DFT results

| crystal | system | theory | minimum nonbonded B(ads)···H(surf) distance [Å] | maximum adsorption-induced B–F bond length change [Å] |
|---|---|---|---|---|
| BF3 adsorbed on H-terminated Si(100)-(2×1) with one H per dimer atom | adsorbed without dissociation, 0.85/nm² | r2SCAN+rVV10 | 2.38 | 0.007 |